{"formula": "hexagonal NbW2CN2", "sg": "#187", "case": "neutral tungsten on the niobium site (W_Nb), 24-atom cell, from the pure elements", "xc": "PET-OMat-S (machine-learned potential)", "energy of formation [eV]": 1.84}